Simulation summary

r2SCAN+rVV10 predicts that SnHf₂O₂S₄ in P-3m1 has a formation enthalpy of -2.02 eV atom⁻¹.

r2SCAN+rVV10 predicts that Ti₂Na₂TeO₈ in Pnnm has a formation enthalpy of -2.42 eV atom⁻¹.

r2SCAN+rVV10 gives Mg₂AcRbS₄ in R-3m a formation enthalpy of -1.82 eV atom⁻¹.

r2SCAN predicts that NaBF4 in P-43m has a formation enthalpy of -3.13 eV atom⁻¹. Experiment gives NaBF4 (Cmcm) a formation enthalpy of -1844.7 kJ/mol (298 K).

r2SCAN+D4 predicts that phosphorus pentachloride in I4/m has a formation enthalpy of -0.80 eV atom⁻¹. Measurements on PCl5 (P4/n) find a formation enthalpy of -106 kcal/mol (relative to white phosphorus).

r2SCAN gives Sr2Os3Si3 in P4/nmm a formation enthalpy of -0.50 eV atom⁻¹.

r2SCAN+rVV10 predicts that Be4MnN4F in I-4 has a formation enthalpy of -1.27 eV atom⁻¹.

r2SCAN gives LaIr2Sn2 in P4/nmm a formation enthalpy of -0.68 eV atom⁻¹.

r2SCAN predicts that BiHg₂Sr in Cmcm has a formation enthalpy of -0.50 eV atom⁻¹.

r2SCAN+rVV10 gives thallium(I) oxide in P4₂/nmc a formation enthalpy of -0.58 eV atom⁻¹. In the lab, Tl2O (anti-CdCl2 type, R-3m) shows a formation enthalpy of -179 kJ/mol.

r2SCAN predicts that ULuO₄ in I4₁/amd has a formation enthalpy of -3.73 eV atom⁻¹.

PBE predicts that K3FeO3 in C2/m has a formation enthalpy of -1.39 eV atom⁻¹.